r2SCAN+rVV10 run on Ge(100)-(2×1):H with one H on each dimer atom, etch step (*Ge)GeBr3 + Br(g) → *Ge• + GeBr4(g) (Br• breaking the last Ge-Ge back bond; once the site has reacted with 2 HBr), 1.28 nm² supercell (remark: not checked against measurements; a structure isn't fully relaxed; its electronic state is in doubt) finished: desorption energy (E_des) of the gas-phase product = 0.46 eV
DFT (r2SCAN) run on amorphous oxide of Ga and Zn in the atomic ratio 2:1, O atom (bonded to 3 Ga; 3.61 Å from the defect) at an O vacancy (charge +2; the missing O was bonded to 2 Ga and 1 Zn; nearest metals Zn at 2.2 Å, Ga at 2.7 Å, Ga at 3.3 Å, Ga at 3.5 Å and Zn at 3.5 Å) (remark: such values missed their lab check; a learned potential made the glass) finished: ¹⁷O quadrupolar coupling constant C_Q = 6.01 MHz, asymmetry parameter η of the electric field gradient tensor = 0.55
r2SCAN with half a core hole run on amorphous oxide of In and Ga in the atomic ratio 2:1, O atom (neighbours Ga at 1.90 Å (which has 5 O), In at 2.03 Å (4 O), In at 2.04 Å (5 O)), no defects, quench #1, broadening = 1 eV, energy calibrated to expt. ZnO peak (remark: not checked against measurements; a learned potential made the glass) finished: σ_peak (O K-edge absorption, 1st of 4 peaks) = 0.99 Mb, oxygen K-edge photoabsorption cross section at peak 2 of 4 = 0.98 Mb, oxygen K-edge X-ray absorption cross section at peak 3 of 4 = 0.58 Mb, σ_peak (O K-edge, peak 4 of 4) = 0.58 Mb
r2SCAN ΔSCF on HSE06 geometries run on Al2O3 on (0001) GaN, N atom (bonded to 1 N at 1.52 Å and 3 Ga at 2.02 to 2.10 Å; 1.6 Å from the defect's centre; 6.4 Å into the GaN from the interface at the N face (000-1) of GaN) at a Ga vacancy (charge +3; 6.1 Å into the GaN from the interface at the Ga face (0001) of GaN) in a stack (remark: atoms' shifts narrowly missed their lab check; one small model of the interface; the glass has partly ordered; atoms move off their sites) finished: N 1s XPS chemical shift relative to the average binding energy inside defect-free GaN = 2.08 eV
r2SCAN+rVV10 with HSE06 band edges + a polaron self-interaction correction run on zinc-blende CdTe (space group F-43m), Re on Cd's site, in the growth that favours it most, with chemical potentials relative to the elements of 0 eV for Re and -0.79 eV for Cd (remark: not checked against measurements) finished: E_f(q = 0, E_F = E_VBM) = 3.99 eV
DFT (r2SCAN) run on BP (F-43m) with C on 3.12% of the B sites (1.3×10²¹ cm⁻³), periodic array of neutral dopants, at the undoped r2SCAN lattice, no spin-orbit coupling (remark: not checked against measurements) finished: rms electron–impurity matrix element times supercell volume at momentum transfer 0.69 Å⁻¹, 0.04 eV from the band edge = 47 eV Å³
LAK on r2SCAN geometries run on amorphous InGaZnO_x (In/Ga/Zn molar ratio 2/1/3), Zn atom (bonded to 4 O; 2.10 Å from the defect) at an O vacancy (charge +2; the missing O was bonded to 2 In and 2 Zn; nearest metals Zn at 2.1 Å, In at 2.3 Å, In at 2.3 Å, Zn at 2.4 Å and Zn at 3.5 Å) (remark: such values missed their lab check; a learned potential made the glass) finished: ⁶⁷Zn C_Q = 27.0 MHz
PBEsol + non-self-consistent spin-orbit coupling on rescaled r2SCAN geometries run on TaN (space group Fm-3m, no. 225), self-supporting film (orientation (100), thickness 0.66 nm), 3 atomic layers thick, [011] transport direction, T = 300 K (remark: not checked against measurements) finished: width-normalized ballistic conductance at ΔE_F = -0.2 eV = 13.1 G₀/nm, width-normalized ballistic conductance at ΔE_F = -0.1 eV = 13.5 G₀/nm, width-normalized ballistic conductance at ΔE_F = +0.1 eV = 13.8 G₀/nm, width-normalized ballistic conductance at ΔE_F = +0.2 eV = 13.5 G₀/nm
PBE0-D3(BJ) on r2SCAN+rVV10 geometries run on CaMgSi2O6 with an amorphous structure, reaction Ca-O + H2 → Ca-H + H-O of one molecule with one Ca-O bond, one Ca–O bond (2.31 Å, chosen for a low saddle-point energy), Ca under attack 6-fold coordinated by O, leaving O shared by 1 Si and 2 Ca at 108° and 132° to the bond (remark: not checked against measurements; a learned potential made the glass; the search is unsure in glasses with a metal) finished: energy of the unreacted molecule adjacent to the bond vs. the isolated molecule and guest-free glass = -0.07 eV
r2SCAN+rVV10//rev-vdW-DF2 run on elementary step Ir(CH2CHCH2)(CO)3* + H* → Ir(CO)3* + CH3CHCH2* on Ir(100) (remark: the same calculation in rev-vdW-DF2 missed its lab check; only an estimate, as no saddle converged) finished: activation energy E_a (reference: reactants adsorbed separately) = 0.69 eV
r2SCAN+rVV10 run on bilayer of WSiGeN4 (N-Ge-N-W-N-Si-N from the bottom) on WSi2N4 in AbBcBbA CbBaBbC stacking, stacking written from the bottom layer up, anion sites capitalized, lattice mismatch fully accommodated by strain (remark: not checked against measurements) finished: VBM at Γ relative to the vacuum level above = -4.595 eV, layer 1 contribution to the VBM (layers counted from the bottom) = 98 %, layer 2 contribution to the VBM (layers counted from the bottom) = 2 %, CBM at K vs. vacuum (top surface) = -3.102 eV, contribution of layer 1 from the bottom to the conduction band minimum = 0.00 %, contribution of layer 2 from the bottom to the conduction band minimum = 100 %
r2SCAN-D4//ωB97X-D3(BJ) run on gaseous VH(NHMe)3⁻, triplet, anion of: hydridotris(methylamido)vanadium (remark: the singlet is spin-contaminated, so the true gap is probably about twice this) finished: S–T gap E_singlet − E_triplet (without ZPVE) = 0.58 eV